SrCaF4 [R-3m], (01-12) surface, ending in 2 F over SrCa / r²SCAN / surface energy σ 0.43 J/m2
La2Pd2In [P4/mbm], (201) face, outermost layer Pd, subsurface La / r²SCAN / surface energy σ 0.90 J/m2
Eu3Ag2 [P4/mbm], (110) face, outermost layer half a plane of Eu, subsurface Eu / r²SCAN / surface energy σ 0.68 J/m2
PbBiO(AsO4) [C2/m], (001) surface, ending in O over As / r²SCAN / surface energy σ 0.59 J/m2
NbS2Cl2 [C2/m], (010) face, outermost layer 2 Cl, subsurface Nb / r²SCAN+rVV10 / surface energy σ 0.42 J/m2
Li4Nd3Ge4 [Immm], (100) surface, ending in Li4Nd3Ge4 over Li4Nd3Ge4 / r²SCAN / surface energy σ 1.23 J/m2
YbPd2Si2 [I4/mmm], (001) surface, ending in half a plane of Yb over Si / r²SCAN / surface energy σ 1.64 J/m2
LaScF6 [Fm-3m], (110) face, outermost layer 2 F, subsurface LaScF2 / r²SCAN / surface energy σ 0.98 J/m2
Ca2Al(SO4)2ClF2·4H2O [I4/m], (100) surface, ending in 2 H (out of O2H2) over O, 2 O (out of O2H2) and 2 H / r²SCAN / surface energy σ 0.33 J/m2
CoSF [P2/m], (101) face, outermost layer F, subsurface S / r²SCAN / surface energy σ 0.54 J/m2
TiAu2 [I4/mmm], (110) face, outermost layer TiAu2, subsurface TiAu2 / r²SCAN / surface energy σ 1.33 J/m2
D019 MoRh3 [P63/mmc], (10-10) face, outermost layer 2 Rh, subsurface MoRh / r²SCAN / surface energy σ 2.60 J/m2
stannite-type AZTS, (110) face, outermost layer half a plane of Ag2S2, subsurface ZnSnS2 / r²SCAN / surface energy σ 0.46 J/m2
SbAsS3 [Pnma], (102) surface, ending in half a plane of S over Sb / r²SCAN+rVV10 / surface energy σ 0.25 J/m2
BaP8 [P-1], (100) face, outermost layer P, subsurface P / r²SCAN / surface energy σ 0.52 J/m2
Y2Mg3Ag2 [C2/m], (001) face, outermost layer Mg, subsurface Y / r²SCAN / surface energy σ 1.00 J/m2
SrNi2Si [Pmmn], (001) face, outermost layer Sr, subsurface Ni2Si / r²SCAN / surface energy σ 0.75 J/m2
Cd4Te3S [Pmn21], (010) surface, ending in Cd2Te2 over CdS / r²SCAN+rVV10 / surface energy σ 0.36 J/m2
ZnTe [P6422], (10-11) surface, ending in half a plane of Zn over Zn and Te / r²SCAN+rVV10 / surface energy σ 0.45 J/m2; vs experiment: ZnTe (F-43m): surface energy = 0.56 J/m² ((110) face, fracture energy, fracture experiments)
diopside (calcium magnesium disilicate) [C2/c], (010) face, outermost layer half a plane of O, subsurface Ca / r²SCAN / surface energy σ 1.12 J/m2
NaBa2OsO6 [Fm-3m], (100) surface, ending in half a plane of Ba over O / r²SCAN / surface energy σ 0.96 J/m2
CaCu4In [F-43m], (100) face, outermost layer half a plane of Ca, subsurface 2 Cu / r²SCAN / surface energy σ 1.22 J/m2
Sr3WO6 (tristrontium tungstate) [C2/m], (110) face, outermost layer half a plane of Sr, subsurface O / r²SCAN / surface energy σ 0.96 J/m2
Bi2CoO3(SO4) [Pbcm], (010) face, outermost layer BiO, subsurface 2 O / r²SCAN+U+rVV10 / surface energy σ 0.87 J/m2
ZnMn3O7 [R-3], (0001) face, outermost layer Zn, subsurface 7 O / r²SCAN+U / surface energy σ 0.37 J/m2
BaB6 (barium boride) [Pm-3m], (111) face, outermost layer 3 B, subsurface Ba / r²SCAN / surface energy σ 1.95 J/m2
La3Pt4Ga4 [Immm], (001) surface, ending in half a plane of LaPt2 over La / r²SCAN / surface energy σ 1.20 J/m2
LaCuOSe (lanthanum copper oxyselenide) [P4/nmm], (001) face, outermost layer half a plane of Cu, subsurface Se / r²SCAN / surface energy σ 0.73 J/m2
Mg2Si (dimagnesium silicide) [Fm-3m], (110) face, outermost layer Mg2Si, subsurface Mg2Si / r²SCAN / surface energy σ 0.90 J/m2
C12H8Ag2FeN8 [C2/c], (010) face, outermost layer half a plane of H, subsurface 2 C, 2 N, half a plane of H and 2 C / r²SCAN+rVV10 / surface energy σ 0.24 J/m2
In2S3 [Cc], (010) surface, ending in InS2 over InS / r²SCAN+rVV10 / surface energy σ 0.55 J/m2
CeYb3S6 [P21/m], (100) face, outermost layer S, subsurface Yb / r²SCAN+rVV10 / surface energy σ 0.99 J/m2